Formula  Space group  Case  Theory  Incompressibility [GPa]  experiment
Rh4CaSrAs4  #123  spin-paired calculation  r²SCAN  79  -
Cr3CN  #63  spin-paired calculation  r²SCAN  341  -
InAuLu2  #225  -  r²SCAN  85  -
CdHg2O3  #63  -  r2SCAN+rVV10  57  -
CsSiI3  R3m  -  r²SCAN  9  -
Al6Cu3Ir  #156  -  r²SCAN  130  -
Ru2ScC2  #164  -  r²SCAN  226  -
LiAlF4  I41md  -  r²SCAN  89  -
CaCu5-type Ni5La  #191  -  r²SCAN  147  bulk modulus = 127 GPa (hexagonal)
AuPbI3  #148  -  r2SCAN+rVV10  18  -
InAuTb  #186  -  r²SCAN  81  -
Rb3ScV2O8  P-3m1  -  r2SCAN+rVV10  60  -
ZnIr4CrV2  #123  -  r²SCAN  268  -
InAgTe2  #26  -  r2SCAN+rVV10  44  InAgTe2 (chalcopyrite, I-42d): bulk modulus = 29.6 GPa
HgPtBa  #194  -  r2SCAN+rVV10  56  -
Nb3B3C  #63  -  r²SCAN  287  -